DFT results

Calculations on ZB AlN containing 25% strontium and 25% tin (cation basis) (unstressed, disorder represented by a single Al24Sr12Sn12N48 quasirandom cell) with LDA (remark: the same calculation in HSE06 missed its lab check) yield a calculated band gap (counting any defect levels) of 0.23 eV.
Calculations on the aqueous cleavage of the Si-C bond of SiF3-C≡CH (a cluster model of a low-k film, as made or after a plasma) by acid hydrolysis with H3O⁺ (3 added explicit waters, c(etchant) = 1 mol/L, along the associative path) with ωB97M-V/SMD//B3LYP-D4 (remark: this method missed its lab check; probably too high, as the hydronium must stay beside the bond) yield a relative Gibbs energy of the pre-reactive complex (25 °C, separated reactants as zero) of 33.5 kJ mol⁻¹, a ΔG‡(TS1) relative to separated reactants (Si–O formation + 2 H transfers, 25 °C) of 84.1 kJ mol⁻¹, a relative Gibbs energy of the intermediate adduct (25 °C, separated reactants taken as zero) of 51.5 kJ mol⁻¹, a relative free energy of TS2 at 25 °C (Si-C cleavage and H transfer, separated reactants taken as zero) of 126.0 kJ mol⁻¹ and a relative Gibbs energy of the post-reaction complex (25 °C, separated reactants as zero) of -24.7 kJ mol⁻¹.
Calculations on interstitial Cr in diamond-cubic Ge in Fd-3m (at the measured lattice, charge +1, spin 5/2, about Td symmetry, nucleus: Ge with 4 Ge at 2.45 to 2.51 Å and 1 Cr at 2.86 Å, 2.86 Å from the atom with the most spin, mean of 6 alike) with PBEsol on HSE06 geometries yield a Voronoi atomic spin population ρ of 0.056 electrons.
Calculations on Cr on In's site in zinc-blende InP in F-43m (in its lowest form at each charge) with r2SCAN yield a relaxation volume at charge +1, Fermi level at the top of the valence band of -13.2 Å³, a relaxation volume (charge state +1, electron reservoir at the CBM) of 0.5 Å³, a strain derivative of the defect formation energy, dE_f/dε, for biaxial tension in the (001) plane, q = +1, E_F at the VBM of 51 meV/% and a first derivative of the defect formation energy with respect to tensile strain, [110] uniaxial stress, q = +1, Fermi level pinned at the top of the valence band of 25 meV/%.
Calculations on one Cl atom replacing one O atom in amorphous In-Ga oxide (In:Ga atomic ratio 1:5) (averaged over sites) with HSE06 (relaxed in HSE06) (remark: a learned potential made the glass; not checked against measurements) yield an energy of the oxygen vacancy filling reaction with half a molecule of Cl2 (defect charge 0 unfilled and +1 filled, Fermi level at the conduction band minimum, negative if favoured) of -1.50 eV.
Calculations on the reaction O-Si(OEt)3* + H2 → O-SiH(OEt)2* + EtOH (co-reactant's ligand exchange; following O-H* + Si(OEt)4 → O-Si(OEt)3* + EtOH; the grafted Si is bonded to one O of the surface) on α-cristobalite SiO2(101) surface with 4.9 single silanol groups/nm² (simulation cell of area 1.63 nm²) with HSE06-D3(BJ)//r2SCAN+rVV10 (remark: r2SCAN+rVV10 missed its lab check on barriers) yield an E(TS) − E(adsorbed reactants) of 2.07 eV, a saddle-point energy relative to the reactant asymptote of 2.01 eV, a backward activation energy from the adsorbed product complex of 1.33 eV and an effective activation barrier E_eff (maximum height of any state above any preceding state, desorption included) of 2.07 eV.
With RPBE on rescaled r2SCAN geometries, we obtain for a freestanding 0.22-nm-thick (110)-oriented thin film of Al3 Os2 in #139 (1-atomic-layer slab) a maximum magnetic moment per atomic site of 1.00 μB, a minimum local magnetic moment (negative if antiparallel to the largest) of 0.00 μB and a net total of the atom-resolved magnetic moments (5-atom cell) of 1.99 μB.
Calculations on a Cl substitutional on O in C-type Y2O3 (charge 0, spin 1/2, about C1 symmetry, nucleus: O with 4 Y at 2.22 to 2.30 Å, 4.24 Å from the atom with the most spin) with HSE06 yield a smallest-magnitude principal value of the ¹⁷O hyperfine tensor of -8.76 MHz, a principal component of A(¹⁷O) with the second-largest magnitude of -8.88 MHz, a largest-magnitude principal value of the ¹⁷O hyperfine tensor of -15.2 MHz and a core-polarisation term of the isotropic ¹⁷O HFCC of 1.32 MHz.